Simulation summary

Mn9Si2Sn3Tm3 [P-62m] was studied in PBE, where its volume equals 16.6 Å³ per atom.